(010) InAl$_{2}$As$_{3}$ surface [Pmn2$_{1}$, No. 31], 12.4 Å thin film | HISS (remark: doubtful: it includes the strain energy of another functional's geometry) | surface formation energy: 0.67 J/m2
MnCo [Pmma], (100) surface, 7.8 Å film | HSE06 (remark: doubtful: it includes the strain energy of another functional's geometry) | surface formation energy: 3.30 J/m2
(100) SrFeRhAs$_{2}$ surface [I-4m2, No. 119], 7.9 Å thin film | LDA (remark: doubtful: it includes the strain energy of another functional's geometry) | surface formation energy: 1.40 J/m2
(110) CsCl-type CaHg surface, 10.5 Å thin film | CHGNet 0.3.0 (machine-learned potential) | surface formation energy: 0.33 J/m2
ScAl5N6 [P31m], (10-10) surface, 4.8 Å film | r2SCAN | surface formation energy: 2.46 J/m2
KSmS2 [R-3m], (11-20) surface, 6.2 Å film | PBEsol | surface formation energy: 0.72 J/m2
(110) RuIr$_{4}$ surface [I4/m, No. 87], 12.8 Å thin film | HSE06 (remark: doubtful: it includes the strain energy of another functional's geometry) | surface formation energy: 3.66 J/m2
(110) Rb$_{3}$As$_{2}$ surface [C2/c, No. 15], 12.6 Å thin film | r2SCAN | surface formation energy: 0.23 J/m2
AuCuIn [I4/mmm], (001) surface, 13.6 Å film | PBEsol | surface formation energy: 0.79 J/m2
(110) Y$_{2}$CoZn surface [P4/mmm, No. 123], 4.8 Å thin film | PBEsol | surface formation energy: 1.12 J/m2
(110) HfZn$_{8}$ surface [I4/mmm, No. 139], 11.7 Å thin film | SCAN+rVV10 (remark: doubtful: it includes the strain energy of another functional's geometry) | surface formation energy: 1.35 J/m2
Nb2Al3 [C2/m], (100) surface, 3.5 Å film | MS1 (remark: doubtful: it includes the strain energy of another functional's geometry) | surface formation energy: 1.99 J/m2
(10-10) La$_{2}$Pd$_{6}$Zn surface [P-3m1, No. 164], 9.9 Å thin film | rev-vdW-DF2 (remark: doubtful: it includes the strain energy of another functional's geometry) | surface formation energy: 1.52 J/m2
(110) Ba$_{3}$Cu$_{2}$Si$_{4}$ surface [C2/m, No. 12], 7.7 Å thin film | r2SCAN+SOC | surface formation energy: 0.73 J/m2
LuFeNO [P4/mmm], (110) surface, 9.2 Å film | r2SCAN (remark: doubtful: it includes the strain energy of another functional's geometry) | surface formation energy: 0.90 J/m2
(311) Cr surface [Im-3m, No. 229], 6.4 Å thin film | HSE06 (remark: doubtful: it includes the strain energy of another functional's geometry) | surface formation energy: 4.13 J/m2 [measured: Cr (Im-3m): mean surface energy 2.3 J/m² (solid-vapor, at the melting point)]
Pb4CdS5 [I4/m], (001) surface, 5.9 Å film | HSE06 | surface formation energy: 0.10 J/m2
(111) Rb$_{2}$ReBr$_{6}$ surface [Fm-3m, No. 225], 12.1 Å thin film | HISS (remark: not the ground state; doubtful: it includes the strain energy of another functional's geometry) | surface formation energy: 0.06 J/m2
(010) BaHOBr surface [Pnma, No. 62], 8.6 Å thin film | SevenNet-l3i5 (machine-learned potential) | surface formation energy: 0.22 J/m2
(010) Ag$_{5}$Cu surface [Amm2, No. 38], 4.2 Å thin film | HSE12 (remark: doubtful: it includes the strain energy of another functional's geometry) | surface formation energy: 0.94 J/m2
(001) AgAl surface [P2$_{1}$/m, No. 11], 6.6 Å thin film | r2SCAN+D3(BJ)-ATM+SOC (remark: doubtful: it includes the strain energy of another functional's geometry) | surface formation energy: 1.05 J/m2
(100) Co$_{3}$NiSiGe surface [Pmn2$_{1}$, No. 31], 5.5 Å thin film | SOGGA (remark: doubtful: it includes the strain energy of another functional's geometry) | surface formation energy: 2.57 J/m2
(010) SnBiSe$_{3}$ surface [P2$_{1}$/m, No. 11], 6.0 Å thin film | MS1 (remark: doubtful: it includes the strain energy of another functional's geometry) | surface formation energy: 0.33 J/m2
(001) Co$_{4}$Pt$_{3}$ surface [I4/mmm, No. 139], 12.5 Å thin film | r2SCAN | surface formation energy: 1.79 J/m2
(001) MgSnSi$_{2}$O$_{6}$ surface [C2/c, No. 15], 5.1 Å thin film | HISS (remark: doubtful: it includes the strain energy of another functional's geometry) | surface formation energy: 0.65 J/m2
(101) CuAl$_{2}$Se$_{4}$ surface [I-42m, No. 121], 19.1 Å thin film | optB86b-vdW (remark: doubtful: it includes the strain energy of another functional's geometry) | surface formation energy: 0.75 J/m2
(010) SnZnGe$_{2}$O$_{6}$ surface [C2/c, No. 15], 10.2 Å thin film | r2SCAN | surface formation energy: 0.71 J/m2
Nb6Mo5Co [Immm], (001) surface, 13.5 Å film | HSE06 (remark: doubtful: it includes the strain energy of another functional's geometry) | surface formation energy: 3.07 J/m2
(110) Pt$_{8}$Sb surface [I4/mmm, No. 139], 11.9 Å thin film | HSE06 (remark: doubtful: it includes the strain energy of another functional's geometry) | surface formation energy: 1.97 J/m2
(11-20) LaInAl surface [P-6m2, No. 187], 7.1 Å thin film | PBEsol | surface formation energy: 1.13 J/m2
(10-10) BaPdAg$_{2}$In$_{4}$ surface [R-3m, No. 166], 6.7 Å thin film | PET-MAD-S 1.6 (machine-learned potential) | surface formation energy: 0.78 J/m2
(001) Fe$_{2}$Pt$_{2}$Pd$_{5}$ surface [C2/m, No. 12], 7.8 Å thin film | MACE-MPA-0 (machine-learned potential) | surface formation energy: 1.85 J/m2